First-principles data

| formula | system | theory | remark | shortest N···N distance across the vacancy site [angstrom] |
|---|---|---|---|---|
| Ti vacancy in a stack of monoclinic HfO2(010) between TiN(001) electrodes | electrode side of interface 1, 4.2 Å from the interface, 6 N neighbours, 9.4×10¹³ /cm² | DFT (r2SCAN) | one site in one model | 2.97 |